Within r²SCAN-D4//ωB97X-D3(BJ), the gas-phase dissociative ionization e⁻ + c-C4HF7 → c-C4F7⁺ + H + 2 e⁻ (parent molecule: heptafluorocyclobutane) is found to have a thermochemical threshold energy at 0 K of 14.10 eV.
the gas-phase dissociative electron attachment e⁻ + HOF → OH⁻ + F was studied in PBE0-D3(BJ)//ωB97X-D3(BJ) (remark: not checked against measurements), where its thermochemical threshold energy at 0 K equals 0.36 eV.
Within ωB97M-V//ωB97X-D3(BJ), dissociative electron capture by Ni(OH) in the gas phase to form Ni⁻ and OH (remark: not checked against measurements; the double hybrid and the other functionals disagree) is found to have a thermochemical threshold energy at 0 K of 2.38 eV.
Within CCSD(T)//ωB97X-D3(BJ), the gas-phase dissociative electron attachment e⁻ + AlH2(nBu) → AlH2⁻ + nBu (remark: not checked against measurements) is found to have a thermochemical threshold energy at 0 K of 2.21 eV.
the gas-phase dissociative electron attachment e⁻ + Hf(NH2)(NMe2)3 → Hf(NMe2)3⁻ + NH2 was studied in ωB97M-V//ωB97X-D3(BJ) (remark: not checked against measurements), where its thermochemical threshold energy at 0 K equals 4.57 eV.
the gas-phase EI fragmentation SnCl3(OSiH3) + e⁻ → [SiH3O]⁺ (rearrangement ion) + SnCl3 + 2e⁻ was studied in PBE0-D3(BJ)//ωB97X-D3(BJ) (remark: not checked against measurements), where its thermochemical threshold energy at 0 K equals 9.88 eV.
the gas-phase dissociative electron attachment e⁻ + As(OEt) → As⁻ + OEt was studied in ωB97M-V//ωB97X-D3(BJ) (remark: not checked against measurements; a structure keeps a stray imaginary mode), where its thermochemical threshold energy at 0 K equals 1.88 eV.
the gas-phase ion-pair formation e⁻ + CdBr2 → CdBr⁺ + Br⁻ + e⁻ was studied in ωB97M-V//ωB97X-D3(BJ) (remark: not checked against measurements), where its thermochemical threshold energy at 0 K equals 8.54 eV.
Within CCSD(T)//ωB97X-D3(BJ), dissociative ionization of gas-phase TeF2 by electron impact to give TeF⁺ + F + 2e⁻ (remark: not checked against measurements) is found to have a thermochemical threshold energy at 0 K of 12.82 eV.
Within B2GP-PLYP-D3(BJ)//ωB97X-D3(BJ), the gas-phase dissociative ionization e⁻ + NHEt → CH2=NH⁺ + CH3 + 2 e⁻ (parent molecule: ethylaminyl radical) (remark: not checked against measurements) is found to have a thermochemical threshold energy at 0 K of 10.66 eV.
the gas-phase dissociative electron attachment e⁻ + SiBr(NMe2)2 → Si(NMe2)2 + Br⁻ was studied in B2GP-PLYP-D3(BJ)//ωB97X-D3(BJ) (remark: not checked against measurements), where its thermochemical threshold energy at 0 K equals -0.99 eV.
the gas-phase dissociative electron attachment e⁻ + ZrF4(AsH3) → ZrF4⁻ + AsH3 was studied in B2GP-PLYP-D3(BJ)//ωB97X-D3(BJ) (remark: not checked against measurements), where its thermochemical threshold energy at 0 K equals -0.16 eV.
the gas-phase dissociative ionization e⁻ + ScCl2(OMe) → ScCl(OMe)⁺ + Cl + 2 e⁻ was studied in ωB97M-V//ωB97X-D3(BJ) (remark: not checked against measurements), where its thermochemical threshold energy at 0 K equals 11.59 eV.
the gas-phase dissociative electron attachment e⁻ + TiCl3(OEt) → TiCl2(OEt) + Cl⁻ was studied in r²SCAN-D4//ωB97X-D3(BJ) (remark: not checked against measurements), where its thermochemical threshold energy at 0 K equals 0.73 eV.
Within CCSD(T)//ωB97X-D3(BJ), the gas-phase EI fragmentation CF3CHF + e⁻ → [CF3CH]⁺ (rearrangement ion) + F + 2e⁻ (parent molecule: 1,2,2,2-tetrafluoroethyl radical) (remark: not checked against measurements) is found to have a thermochemical threshold energy at 0 K of 12.92 eV.
the gas-phase dissociative ionization e⁻ + ZnH(OiPr) → ZnH⁺ + OiPr + 2 e⁻ was studied in ωB97M-V//ωB97X-D3(BJ) (remark: not checked against measurements), where its thermochemical threshold energy at 0 K equals 11.58 eV.
Within PBE0-D3(BJ)//ωB97X-D3(BJ), the gas-phase dissociative ionization e⁻ + InH2(tBu) → InH(tBu) + H⁺ + 2 e⁻ (remark: not checked against measurements) is found to have a thermochemical threshold energy at 0 K of 16.44 eV.
the gas-phase dissociative ionization e⁻ + Ga(O2CH) → Ga + O2CH⁺ (rearranged) + 2 e⁻ was studied in ωB97M-V//ωB97X-D3(BJ) (remark: not checked against measurements), where its thermochemical threshold energy at 0 K equals 12.26 eV.
the gas-phase dissociative ionization e⁻ + InH2Et → InHEt + H⁺ + 2 e⁻ was studied in ωB97M-V//ωB97X-D3(BJ) (remark: not checked against measurements), where its thermochemical threshold energy at 0 K equals 16.49 eV.
Within PBE0-D3(BJ)//ωB97X-D3(BJ), the gas-phase dissociative electron attachment e⁻ + InMe(OSiMe3) → InMe + OSiMe3⁻ (remark: not checked against measurements) is found to have a thermochemical threshold energy at 0 K of -0.14 eV.
Within B2GP-PLYP-D3(BJ)//ωB97X-D3(BJ), the gas-phase dissociative electron attachment e⁻ + Zr(CF3)(OMe)3 → Zr(CF3)(OMe)2 + OCH3⁻ (remark: not checked against measurements) is found to have a thermochemical threshold energy at 0 K of 3.55 eV.
Within B2GP-PLYP-D3(BJ)//ωB97X-D3(BJ), the gas-phase dissociative electron attachment e⁻ + GeCl4(NMe3) → GeCl3(NMe3)⁻ (as loosely held pieces) + Cl (remark: not checked against measurements) is found to have a thermochemical threshold energy at 0 K of 0.03 eV.
the gas-phase dissociative electron attachment e⁻ + GeMeBr2 → GeBr2 + CH3⁻ was studied in ωB97M-V//ωB97X-D3(BJ) (remark: not checked against measurements), where its thermochemical threshold energy at 0 K equals 1.23 eV.
the gas-phase dissociative ionization e⁻ + MoCp(allyl) → Mo(allyl) + Cp⁺ + 2 e⁻ was studied in B2GP-PLYP-D3(BJ)//ωB97X-D3(BJ) (remark: not checked against measurements; a ground state's spin is unsure), where its thermochemical threshold energy at 0 K equals 12.58 eV.